Simulation summary

* Mo4InB2P (P-6m2): r2SCAN meta-GGA density of states within about 0.2 eV of the Fermi level 0.457 states/eV per atom
* Zr<sub>3</sub>Sc<sub>3</sub>Ru<sub>2</sub>Rh<sub>4</sub> (I4/mmm, no. 139): r2SCAN meta-GGA elastic constant C33 270.7 GPa, elastic constant C44 57.55 GPa, Poisson's ratio (Hill average) 0.332, longitudinal speed of sound in a polycrystal 5.495 km/s, transverse speed of sound in a polycrystal 2.756 km/s, elastic Debye temperature 357.7 K
* InGa4BP6 (P3m1): PET-MAD-S 1.6+D3(BJ) (machine-learned potential) elastic constant C44 44.39 GPa, Poisson's ratio (Hill average) 0.260, Vickers hardness (empirical estimate) 7.537 GPa, longitudinal speed of sound in a polycrystal 6.037 km/s, transverse speed of sound in a polycrystal 3.437 km/s, elastic Debye temperature 423.8 K
* h-BN: B3PW91 calculated band gap 5.85 eV; vs experiment: band gap 6.4 eV (hexagonal, approximate)
* ordered Sn<sub>0.25</sub>Si<sub>0.75</sub> (Imm2, no. 44), +1.6% uniaxial strain along [001]: GFN1-xTB (tight binding) lowest optical phonon at the zone centre (negative if imaginary) 37.19 cm⁻¹
* Ga<sub>2</sub>AlB<sub>3</sub>N<sub>2</sub>As<sub>4</sub> (Cm, no. 8): PET-MAD-S 1.6 (machine-learned potential) bulk modulus 116 GPa
* Zr<sub>2</sub>AgAl (Pmm2, no. 25), on the lattice of Zr2AgIn: HSE06 hybrid DFT density of states within about 0.2 eV of the Fermi level 0.507 states/eV per atom, mean Fermi velocity 4.494 10⁵ m/s
* ZrSi4C5 (I-4): HSEsol calculated smallest direct gap 2.721 eV, hole mass (harmonic mean over directions) 1.221 m_e
* Cu<sub>3</sub>SbS<sub>4</sub> (P-43m, no. 215), -1.2% uniaxial strain along [111]: DFT-LDA calculated band gap 0.00 eV; vs experiment: unstrained Cu3SbS4 (famatinite, I-42m): band gap 0.74 eV (298 K)
* Ti4TaAg3Al2 (P4mm): AM05 (remark: doubtful: it includes the strain energy of another functional's geometry) formation energy -0.10 eV/atom
* CuIr<sub>2</sub> (P-3m1, no. 164): HSE06 hybrid DFT elastic Debye temperature 385.6 K
* Hf<sub>2</sub>GaC (P6<sub>3</sub>/mmc, no. 194): DFT-LDA density of states within about 0.2 eV of the Fermi level 0.299 states/eV per atom
* Ba<sub>2</sub>SF<sub>2</sub> (P-3m1, no. 164): TASK mean electron effective mass 0.75 m_e
* Na<sub>2</sub>ZnPbSeS<sub>3</sub> (Cm, no. 8): DFT (PBEsol) (remark: doubtful: the gap is so narrow that the bands may be inverted) hole mass (harmonic mean over directions) 1.375 m_e
* MgPt<sub>5</sub> (Cmmm, no. 65): EAM (force field) (remark: without LO-TO splitting) highest zone-center phonon frequency 373 cm-1
* Sr<sub>2</sub>CaLaIr (P4/mmm, no. 123): PET-MAD-S 1.6 (machine-learned potential) lowest optical phonon at the zone centre (negative if imaginary) 37.55 cm⁻¹
* RuPt<sub>3</sub>Ni<sub>2</sub> (P3m1, no. 156), on the lattice of RuCo3Ni2: DFT (PBEsol) density of states within about 0.2 eV of the Fermi level 1.298 states/eV per atom, spin polarisation near the Fermi level -29.17 %, largest spin moment on one atom 0.520 μB
* Al3Rh3Ni2PdZn3 (Imm2): MACE-MPA-0 (machine-learned potential) volume 13.3 Å³/atom
* BaYCu<sub>2</sub>Ge<sub>2</sub> (P-3m1, no. 164): DFT (PBEsol) volume 21.4 Å³/atom
* LiO (P4<sub>2</sub>/mnm, no. 136): HSE06 hybrid DFT onset of strong absorption (10 per μm) 6.257 eV, reflectance at 589 nm 4.239 %, refractive index at 589 nm 1.518, extinction coefficient at 589 nm 0.000, refractive index at 193 nm 1.695, extinction coefficient at 193 nm 0.218
* Zr4Zn3In (P4/mmm): HSE06 hybrid DFT formation energy -0.28 eV/atom
* In4BiSb2Se (I-42m), +1% biaxial strain in the (100) plane: r2SCAN meta-GGA lattice constant c 13.30 Å, density 5.688 g/cm³, mean distance to the nearest neighbour 2.829 Å, shortest distance from Se to its first shell of neighbours 2.793 Å, longest distance from Se to its first shell of neighbours 2.793 Å, strain normal to the (100) plane -1.283 %
* Zr<sub>4</sub>AsO<sub>2</sub>S (P-6m2, no. 187): MACE-MPA-0 (machine-learned potential) formation energy -1.76 eV/atom
* A15 Ti<sub>3</sub>Pt, at 1.5 GPa: MEAM (force field) (remark: without LO-TO splitting) highest zone-center phonon frequency 376 cm-1